Calculations on the neutral Pd vacancy (VPd) in PdCoSi<sub>4</sub> in R-3m (24 atoms per supercell) with rSCAN yield a N(E) within ~0.4 eV of E<sub>F</sub> of 0.260 states/eV per atom.
With MS-PBEl, we obtain for Sn substituting for Sb in half-Heusler MgPdSb in F-43m (5% Sn) a N(E) within ~0.4 eV of E<sub>F</sub> of 0.383 states/eV per atom.
Calculations on Hf5Ru6Sn in Immm with HSE06 yield a N(E) within ~0.4 eV of E<sub>F</sub> of 0.063 states/eV per atom.
Calculations on the neutral N vacancy (VN) (site 1 of 4) in AlIn<sub>5</sub>N<sub>4</sub>As<sub>2</sub> in P3m1 (36 atoms per supercell) with BEEF-vdW yield a N(E) within ~0.4 eV of E<sub>F</sub> of 0.215 states/eV per atom.
Calculations on a Sb substitutional on P (SbP) in Ti<sub>4</sub>CP<sub>2</sub>N in P-3m1 (substitution level 1/8) with HSE12s yield a N(E) within ~0.4 eV of E<sub>F</sub> of 0.326 states/eV per atom.
Calculations on a Zn substitutional on Ni (ZnNi) (next to 2 Co, 2 Mn, 6 Ni and 2 Pd) in Ni<sub>3</sub>Pd<sub>3</sub>CoMn in P4mm (substitution level 1/12) with r²SCAN+rVV10 yield a N(E) within ~0.4 eV of E<sub>F</sub> of 0.704 states/eV per atom, a spin polarisation near the Fermi level of -53.82 %, a net μ<sub>spin</sub> per cell of 34.62 μ_B and a largest on-site spin moment of 3.846 μ_B.
With r²SCAN+rVV10, we obtain for Pd<sub>3</sub>Co<sub>7</sub> in P-6m2 a N(E) within ~0.4 eV of E<sub>F</sub> of 0.855 states/eV per atom, a spin polarisation near the Fermi level of -67.81 % and a largest on-site spin moment of 2.076 μ_B.
Calculations on NbMo3Co3 in P-6m2 with SOGGA yield a N(E) within ~0.4 eV of E<sub>F</sub> of 1.063 states/eV per atom and a formation energy referenced to the P6/mmm phases of Mo<sub>4</sub>Co<sub>3</sub> and Nb<sub>4</sub>Co<sub>3</sub> of -29.02 meV per atom.
With HSE06, we obtain for Ti<sub>5</sub>HfN<sub>6</sub> in P4/mmm a N(E) within ~0.4 eV of E<sub>F</sub> of 0.326 states/eV per atom.
Calculations on an Ir substitutional on Ru (IrRu) in GaPdRu<sub>2</sub>Sc<sub>4</sub> in R-3m (substitution level 1/8) with PBEsol yield a N(E) within ~0.4 eV of E<sub>F</sub> of 0.518 states/eV per atom.
Calculations on Pt3Ag in C2/m with r²SCAN+D3(BJ) yield a N(E) within ~0.4 eV of E<sub>F</sub> of 1.008 states/eV per atom.
With PBEsol, we obtain for neutral O in an interstitial position (O<sub>i</sub>) in Pd<sub>2</sub>BaP in I4<sub>1</sub>/amd (32 atoms per supercell) a N(E) within ~0.4 eV of E<sub>F</sub> of 0.355 states/eV per atom.
Calculations on the neutral Pd vacancy (VPd) in PdRhCa<sub>2</sub>N in P4/mmm (40 atoms per supercell) with PBEsol (remark: doubtful: the average over energy may be far from the value at the Fermi level itself, and can even change the other way) yield a N(E) within ~0.4 eV of E<sub>F</sub> of 0.437 states/eV per atom.
With PBEsol, we obtain for Cu<sub>2</sub>RhMg<sub>3</sub> in P-3m1 a N(E) within ~0.4 eV of E<sub>F</sub> of 0.410 states/eV per atom.
Calculations on a Si substitutional on C (SiC) (site 2 of 2) in NbZr<sub>5</sub>C<sub>6</sub> in C2/m (substitution level 1/18) with r²SCAN+D3(BJ) yield a N(E) within ~0.4 eV of E<sub>F</sub> of 0.207 states/eV per atom.
Calculations on LuY<sub>7</sub>AsP<sub>3</sub>Te<sub>4</sub> in Cm (two dopants in close proximity) with PBEsol yield a N(E) within ~0.4 eV of E<sub>F</sub> of 0.346 states/eV per atom.
With optB88-vdW, we obtain for IrSn in P-3m1 a N(E) within ~0.4 eV of E<sub>F</sub> of 0.432 states/eV per atom.
With BEEF-vdW, we obtain for the neutral Pd vacancy (VPd) in AgPdPt<sub>2</sub>Mg<sub>4</sub> in R-3m (32 atoms per supercell) a N(E) within ~0.4 eV of E<sub>F</sub> of 0.332 states/eV per atom.
Calculations on Al substituting for B (site 2 of 3) in hP12-WB2 in P63/mmc (1 in 32) with r²SCAN+D3(BJ)-ATM yield a N(E) within ~0.4 eV of E<sub>F</sub> of 0.262 states/eV per atom.
With PBEsol, we obtain for a neutral Se-on-Pd antisite in PdBiSe in P3m1 (27-atom cell) a N(E) within ~0.4 eV of E<sub>F</sub> of 0.451 states/eV per atom.
With LDA, we obtain for Ni5AlSe2 in I4/mmm a N(E) within ~0.4 eV of E<sub>F</sub> of 0.551 states/eV per atom.
Calculations on tetragonal Heusler SnRh<sub>2</sub>Fe with MS-B86bl yield a N(E) within ~0.4 eV of E<sub>F</sub> of 0.549 states/eV per atom, a spin polarisation near the Fermi level of -45.67 % and a largest on-site spin moment of 3.262 μ_B.
With AM05, we obtain for PdCu<sub>7</sub>Sr<sub>8</sub> in P-6m2 (distant dopant pair) a N(E) within ~0.4 eV of E<sub>F</sub> of 0.529 states/eV per atom.
With r²SCAN, we obtain for a neutral Ti-on-Mo antisite defect (TiMo) (4-fold site) in Mo<sub>5</sub>Ti<sub>5</sub>Ge<sub>3</sub>Si<sub>3</sub> in Cm (32 atoms per supercell) a N(E) within ~0.4 eV of E<sub>F</sub> of 0.478 states/eV per atom.
Calculations on HfFe4Ge2 in P42/mnm with r²SCAN+rVV10 yield a N(E) within ~0.4 eV of E<sub>F</sub> of 0.661 states/eV per atom, a spin polarisation near the Fermi level of -35.33 % and a largest on-site spin moment of 2.617 μ_B.
With r²SCAN, we obtain for substitutional Pb (PbW) in alpha-W (substitution level 1/54) (remark: doubtful) a N(E) within ~0.4 eV of E<sub>F</sub> of 0.464 states/eV per atom.
Calculations on a neutral In interstitial in ZrPdIn5 in P4/mmm (28-atom cell) with r²SCAN yield a N(E) within ~0.4 eV of E<sub>F</sub> of 0.468 states/eV per atom.
Calculations on Ga substituting for Sb in Au2Sb in P63/mmc (1 in 8) with PBEsol+D3(BJ) yield a N(E) within ~0.4 eV of E<sub>F</sub> of 0.372 states/eV per atom.
Calculations on a neutral Ga-on-As antisite defect (GaAs) in Ga<sub>4</sub>N<sub>2</sub>PAs in Pm (32 atoms per supercell) with PBEsol+D3(BJ) yield a N(E) within ~0.4 eV of E<sub>F</sub> of 0.108 states/eV per atom.
With PBEsol, we obtain for the neutral Y vacancy (VY) (site 2 of 2) in Al<sub>5</sub>Y<sub>4</sub>La in P4/mmm (40 atoms per supercell) a N(E) within ~0.4 eV of E<sub>F</sub> of 0.570 states/eV per atom.
Calculations on Ti<sub>4</sub>GeSi in P4/mcc with optB86b-vdW yield a N(E) within ~0.4 eV of E<sub>F</sub> of 0.677 states/eV per atom.
With r²SCAN, we obtain for a Si substitutional on N (SiN) (6-fold site) in WZnN<sub>2</sub> in P6<sub>3</sub>mc (25% Si-doped) a N(E) within ~0.4 eV of E<sub>F</sub> of 0.320 states/eV per atom.